First-principles data

MACE-MPA-0 (machine-learned potential) run on hexagonal NiSe (P63/mmc), Co substituting for Ni, 1 in 16 finished: substitution energy E_sub = 0.18 eV
DFT-r2SCAN run on MoSTe, Br substituting for Te in a sheet, 1 in 12 (remark: doubtful: it includes the strain energy of another functional's geometry) finished: substitution energy E_sub = 0.58 eV